Calculated properties

[r2SCAN meta-GGA] InAl3P4 (P-4m2), Hg on the Al site (site 1 of 2), 1 out of 12: lattice parameter a = 3.943 angstrom, unit-cell parameter c = 11.32 angstrom, mean dopant–neighbour distance over the 4 closest atoms = 2.536 angstrom, volumetric strain based on volume per atom = 1.161 %
[r2SCAN+rVV10] CoNi2InSb (P-6m2), (11-20) surface, 4.1 Å film: E_surf = 1.40 J m-2